crystal; case; method; remark; result
solid In(iPr-amd)2Cl; molecular crystal, space group C2/c, Z = 2 in the primitive cell; PBE0-D4//rev-vdW-DF2; the same calculation in rev-vdW-DF2 missed its lab check on differences between like compounds; "static sublimation energy (no vibrations) 122.7 kJ/mol; sublimation enthalpy at 298 K 119.2 kJ/mol; D4 dispersion part of the static sublimation energy 133.7 kJ/mol"
solid C10H24Cl2GeN6 (SMILES CN(C)C(=[N][Ge]([Cl])([Cl])[N]=C(N(C)C)N(C)C)N(C)C); molecular crystal, space group P21/c, Z = 4 in the primitive cell; r2SCAN-D4//rev-vdW-DF2; the same calculation in rev-vdW-DF2 missed its lab check on differences between like compounds; "static sublimation energy (no vibrations) 127.7 kJ/mol; sublimation enthalpy at 298 K (estimated as the static energy minus 2RT) 122.8 kJ/mol; D4 dispersion part of the static sublimation energy 73.2 kJ/mol"
solid Ir(C7H9O2)3 (C7H9O2 has SMILES CC(=O)C1=C([O-])CCC1); hypothetical molecular crystal, P21/c, primitive cell containing 4 f.u., structure prototype: the Al analog; r2SCAN+rVV10//rev-vdW-DF2; the same calculation in rev-vdW-DF2 missed its lab check on differences between like compounds; "static sublimation energy (no vibrations) 196.0 kJ/mol; sublimation enthalpy at 298 K (estimated as the static energy minus 2RT) 191.0 kJ/mol"
solid C2H8GeO (SMILES CO[CH2][GeH3]); molecular crystal, space group Pna21, 8 formula units per primitive cell, hypothetical packing copied from the Si analogue; r2SCAN-D4//rev-vdW-DF2; the same calculation in rev-vdW-DF2 missed its lab check on differences between like compounds; "static sublimation energy (no vibrations) 44.7 kJ/mol; sublimation enthalpy at 298 K (estimated as the static energy minus 2RT) 39.8 kJ/mol; D4 dispersion part of the static sublimation energy 23.8 kJ/mol"
solid Hf(C4H9Se)2(C5H5)2 (C4H9Se has SMILES CC(C)(C)[Se-]); molecular crystal, space group P41212, 4 formula units per primitive cell, hypothetical packing copied from the Zr analogue; rev-vdW-DF2; "this method missed its lab check on differences between like compounds; this functional's sublimation energies depend on the pseudopotentials"; "static sublimation energy (no vibrations) 141.6 kJ/mol; sublimation enthalpy at 298 K 136.0 kJ/mol; energy to separate the crystal into unrelaxed molecules 152.7 kJ/mol; energy change of a free molecule on relaxing from its shape in the crystal -11.1 kJ/mol"
the sublimation Cu2(C7H12N3)2(s) → Cu2(C7H12N3)2(g) (C7H12N3 has SMILES C1CN=C2[N-]CCCN2C1); molecular crystal, space group P21/c, 2 formula units per primitive cell; r2SCAN-D4//rev-vdW-DF2; the same calculation in rev-vdW-DF2 missed its lab check on differences between like compounds; "static sublimation energy (no vibrations) 171.4 kJ/mol; sublimation enthalpy at 298 K 169.1 kJ/mol; D4 dispersion part of the static sublimation energy 99.1 kJ/mol"
solid cobalt 2,4-pentanedionate (Co(C5H7O2)3); molecular crystal, space group P21/c, Z = 4 in the primitive cell; r2SCAN+rVV10//rev-vdW-DF2; the same calculation in rev-vdW-DF2 missed its lab check on differences between like compounds; "static sublimation energy (no vibrations) 153.5 kJ/mol; sublimation enthalpy at 298 K 146.8 kJ/mol"
solid Zr(C7H7)(C5H4Me) (C7H7 has SMILES C1=CC=C[CH-]C=C1); molecular crystal, space group P21/c, 4 formula units per primitive cell; rev-vdW-DF2; "this method missed its lab check on differences between like compounds; this functional's sublimation energies depend on the pseudopotentials"; "static sublimation energy (no vibrations) 107.0 kJ/mol; sublimation enthalpy at 298 K 101.3 kJ/mol; energy to separate the crystal into unrelaxed molecules 108.8 kJ/mol; energy change of a free molecule on relaxing from its shape in the crystal -1.8 kJ/mol"
sublimation Ga2(hmds)2(C7H17N2)2H2(s) → Ga2(hmds)2(C7H17N2)2H2(g) (C7H17N2 has SMILES CN(C)CC(C)(C)C[NH-]); molecular crystal, space group P21/c, Z = 2 in the primitive cell; rev-vdW-DF2; "this method missed its lab check on differences between like compounds; this functional's sublimation energies depend on the pseudopotentials"; "static sublimation energy (no vibrations) 182.8 kJ/mol; sublimation enthalpy at 298 K (estimated as the static energy minus 2RT) 177.9 kJ/mol; energy to separate the crystal into unrelaxed molecules 190.5 kJ/mol; energy change of a free molecule on relaxing from its shape in the crystal -7.6 kJ/mol"
sublimation 1/2 Al2(C4H10NO)2(Me)4(s) → AlC6H16NO(g) (C4H10NO has SMILES CNCCC[O-]); molecular crystal, space group P21/c, Z = 2 in the primitive cell; r2SCAN-D4//rev-vdW-DF2; the same calculation in rev-vdW-DF2 missed its lab check on differences between like compounds; "static sublimation energy (no vibrations) 123.6 kJ/mol; sublimation enthalpy at 298 K 117.1 kJ/mol"
sublimation Zn4(OCH2tBu)4(Et)4(s) → Zn4(OCH2tBu)4(Et)4(g); molecular crystal, space group P42/n, Z = 2 in the primitive cell; r2SCAN-D4//rev-vdW-DF2; the same calculation in rev-vdW-DF2 missed its lab check on differences between like compounds; "static sublimation energy (no vibrations) 153.8 kJ/mol; sublimation enthalpy at 298 K 152.0 kJ/mol; D4 dispersion part of the static sublimation energy 113.3 kJ/mol"
Ru3(CO)10(NO)2(s); molecular crystal, space group P21/c, Z = 4 in the primitive cell; r2SCAN+rVV10//rev-vdW-DF2; "the same calculation in rev-vdW-DF2 missed its lab check on differences between like compounds; the crystal wasn't fully relaxed"; "static sublimation energy (no vibrations) 125.0 kJ/mol; sublimation enthalpy at 298 K (estimated as the static energy minus 2RT) 120.0 kJ/mol"
sublimation 1/2 Zr2(NMe2)6I2(s) → ZrC6H18IN3(g); molecular crystal, space group P-1, Z = 2 in the primitive cell; r2SCAN+rVV10//rev-vdW-DF2; the same calculation in rev-vdW-DF2 missed its lab check on differences between like compounds; "static sublimation energy (no vibrations) 135.2 kJ/mol; sublimation enthalpy at 298 K (estimated as the static energy minus 2RT) 130.2 kJ/mol"
solid C3H9Cl3N2Si (SMILES CN(C)N(C)[Si](Cl)(Cl)Cl); molecular crystal, space group P21/c, Z = 4 in the primitive cell; r2SCAN-D4//rev-vdW-DF2; the same calculation in rev-vdW-DF2 missed its lab check on differences between like compounds; "static sublimation energy (no vibrations) 73.0 kJ/mol; sublimation enthalpy at 298 K 68.0 kJ/mol; D4 dispersion part of the static sublimation energy 43.0 kJ/mol"
solid Cu2(C8H18Si2)2(C2O4) (C8H18Si2 has SMILES C[Si](C)(C)C#C[Si](C)(C)C, C2O4 has SMILES O=C([O-])C(=O)[O-]); molecular crystal, space group C2/c, Z = 2 in the primitive cell; r2SCAN-D4//rev-vdW-DF2; the same calculation in rev-vdW-DF2 missed its lab check on differences between like compounds; "static sublimation energy (no vibrations) 170.1 kJ/mol; sublimation enthalpy at 298 K (estimated as the static energy minus 2RT) 165.2 kJ/mol; D4 dispersion part of the static sublimation energy 118.7 kJ/mol"
solid Cu(tfac)2; molecular solid, space group: P-1, formula units per primitive cell: 1; r2SCAN+rVV10//rev-vdW-DF2; the same calculation in rev-vdW-DF2 missed its lab check on differences between like compounds; "static sublimation energy (no vibrations) 149.7 kJ/mol; sublimation enthalpy at 298 K 143.3 kJ/mol"
solid Rh(C5H6ClO2)3 (C5H6ClO2 has SMILES CC(=O)C(Cl)=C(C)[O-]); hypothetical molecular crystal, C2/c, primitive cell containing 2 f.u., structure prototype: the Fe analog; r2SCAN-D4//rev-vdW-DF2; the same calculation in rev-vdW-DF2 missed its lab check on differences between like compounds; "static sublimation energy (no vibrations) 132.9 kJ/mol; sublimation enthalpy at 298 K (estimated as the static energy minus 2RT) 128.0 kJ/mol; D4 dispersion part of the static sublimation energy 93.4 kJ/mol"
solid Ru(C5H4I)(C5H5) (C5H4I has SMILES Ic1cc[cH-]c1); molecular crystal, space group Pc, 4 formula units per primitive cell, hypothetical packing copied from the Fe analogue; r2SCAN+rVV10//rev-vdW-DF2; the same calculation in rev-vdW-DF2 missed its lab check on differences between like compounds; "static sublimation energy (no vibrations) 102.0 kJ/mol; sublimation enthalpy at 298 K (estimated as the static energy minus 2RT) 97.1 kJ/mol"
Fe2(CO)6(S2)(s); molecular crystal, space group P-1, Z = 2 in the primitive cell; r2SCAN-D4//rev-vdW-DF2; the same calculation in rev-vdW-DF2 missed its lab check on differences between like compounds; "static sublimation energy (no vibrations) 87.0 kJ/mol; sublimation enthalpy at 298 K 82.2 kJ/mol; D4 dispersion part of the static sublimation energy 54.7 kJ/mol"
solid W(C6H9N2O)2O2 (C6H9N2O has SMILES CC(C)([O-])n1cccn1); molecular crystal, space group Cc, 2 formula units per primitive cell, hypothetical packing copied from the Mo analogue; PBE0-D4//rev-vdW-DF2; the same calculation in rev-vdW-DF2 missed its lab check on differences between like compounds; "static sublimation energy (no vibrations) 158.7 kJ/mol; sublimation enthalpy at 298 K (estimated as the static energy minus 2RT) 153.8 kJ/mol; D4 dispersion part of the static sublimation energy 120.7 kJ/mol"
solid Re(C5H5)(CO)3; molecular crystal, space group P21/c, 4 formula units per primitive cell, hypothetical packing copied from the Mn analogue; PBE0-D4//rev-vdW-DF2; the same calculation in rev-vdW-DF2 missed its lab check on differences between like compounds; "static sublimation energy (no vibrations) 87.9 kJ/mol; sublimation enthalpy at 298 K 81.4 kJ/mol; D4 dispersion part of the static sublimation energy 81.6 kJ/mol"
solid Zr(C16H22Si)Cl2 (C16H22Si has SMILES CC(C)(C)c1c[cH-]c([Si](C)(C)c2ccc[cH-]2)c1); molecular crystal, sp. gr. P21/c, Z_prim = 4, one ordered configuration of the disordered crystal; rev-vdW-DF2; "this method missed its lab check on differences between like compounds; this functional's sublimation energies depend on the pseudopotentials"; "static sublimation energy (no vibrations) 129.7 kJ/mol; sublimation enthalpy at 298 K (estimated as the static energy minus 2RT) 124.8 kJ/mol; energy to separate the crystal into unrelaxed molecules 135.5 kJ/mol; energy change of a free molecule on relaxing from its shape in the crystal -5.8 kJ/mol"
solid Co(C5Me5)2; molecular crystal, space group Cmce, 2 formula units per primitive cell; r2SCAN+rVV10//rev-vdW-DF2; "the same calculation in rev-vdW-DF2 missed its lab check on differences between like compounds; the crystal has an imaginary mode"; "static sublimation energy (no vibrations) 122.5 kJ/mol; sublimation enthalpy at 298 K 117.5 kJ/mol"
solid Y(C5Me5)2(C6H8N) (C6H8N has SMILES Cc1ccc(C)[n-]1); molecular crystal, space group P21/c, 4 formula units per primitive cell; r2SCAN+rVV10//rev-vdW-DF2; the same calculation in rev-vdW-DF2 missed its lab check on differences between like compounds; "static sublimation energy (no vibrations) 157.3 kJ/mol; sublimation enthalpy at 298 K (estimated as the static energy minus 2RT) 152.3 kJ/mol"
solid C10H32Si6 (SMILES C[SiH]1[Si](C)(C)[Si](C)(C)[SiH](C)[Si](C)(C)[Si]1(C)C); molecular crystal, space group P21/c, Z = 2 in the primitive cell; PBE0-D4//rev-vdW-DF2; the same calculation in rev-vdW-DF2 missed its lab check on differences between like compounds; "static sublimation energy (no vibrations) 97.1 kJ/mol; sublimation enthalpy at 298 K 92.9 kJ/mol; D4 dispersion part of the static sublimation energy 111.2 kJ/mol"
solid Al(C11H13N2O)(Me)2 (C11H13N2O has SMILES CC([O-])=CC(C)=NCc1ccccn1); orthorhombic molecular crystal, Pnma (No. 62), Z = 4; r2SCAN+rVV10//rev-vdW-DF2; the same calculation in rev-vdW-DF2 missed its lab check on differences between like compounds; "static sublimation energy (no vibrations) 123.8 kJ/mol; sublimation enthalpy at 298 K (estimated as the static energy minus 2RT) 118.9 kJ/mol"
sublimation 1/2 Sb2Cl10(s) → Cl5Sb(g) (SMILES [Cl][Sb-]1([Cl])([Cl])([Cl])[Cl+][Sb-]([Cl])([Cl])([Cl])([Cl])[Cl+]1); molecular crystal, space group P21/c, Z = 4 in the primitive cell; r2SCAN-D4//rev-vdW-DF2; the same calculation in rev-vdW-DF2 missed its lab check on differences between like compounds; "static sublimation energy (no vibrations) 67.6 kJ/mol; sublimation enthalpy at 298 K 62.7 kJ/mol"
solid Ga(C7H11N2)(Me)2 (C7H11N2 has SMILES CN(C)Cc1ccc[n-]1); hypothetical molecular crystal, P21/c, primitive cell containing 4 f.u., structure prototype: the Al analog; r2SCAN-D4//rev-vdW-DF2; the same calculation in rev-vdW-DF2 missed its lab check on differences between like compounds; "static sublimation energy (no vibrations) 93.8 kJ/mol; sublimation enthalpy at 298 K (estimated as the static energy minus 2RT) 88.9 kJ/mol; D4 dispersion part of the static sublimation energy 52.4 kJ/mol"
solid W(NtBu)2(py)2Cl2; molecular crystal, space group Pna21, 4 formula units per primitive cell; r2SCAN+rVV10//rev-vdW-DF2; the same calculation in rev-vdW-DF2 missed its lab check on differences between like compounds; "static sublimation energy (no vibrations) 159.3 kJ/mol; sublimation enthalpy at 298 K (estimated as the static energy minus 2RT) 154.3 kJ/mol"
solid Ti(C4H12AsClN2)(NMe2)Cl3 (C4H12AsClN2 has SMILES CN(C)[As](Cl)N(C)C); molecular crystal, space group P21/c, Z = 4 in the primitive cell; PBE0-D4//rev-vdW-DF2; the same calculation in rev-vdW-DF2 missed its lab check on differences between like compounds; "static sublimation energy (no vibrations) 116.8 kJ/mol; sublimation enthalpy at 298 K (estimated as the static energy minus 2RT) 111.9 kJ/mol; D4 dispersion part of the static sublimation energy 111.6 kJ/mol"
solid Mg(C2H12B2N)2(thf) (C2H12B2N has SMILES [BH3-][N+]([BH3-])(C)C); molecular crystal, space group Cc, 2 formula units per primitive cell; r2SCAN-D4//rev-vdW-DF2; the same calculation in rev-vdW-DF2 missed its lab check on differences between like compounds; "static sublimation energy (no vibrations) 104.6 kJ/mol; sublimation enthalpy at 298 K (estimated as the static energy minus 2RT) 99.6 kJ/mol; D4 dispersion part of the static sublimation energy 62.7 kJ/mol"
release of one mole of NiC6H5O gas from 1/2 mol of crystalline Ni2(C5H5)2(CO)2; molecular crystal, sp. gr. P-1, Z_prim = 4, one ordered configuration of the disordered crystal; r2SCAN+rVV10//rev-vdW-DF2; the same calculation in rev-vdW-DF2 missed its lab check on differences between like compounds; "static sublimation energy (no vibrations) 175.0 kJ/mol; sublimation enthalpy at 298 K (estimated as the static energy minus 2RT) 170.0 kJ/mol"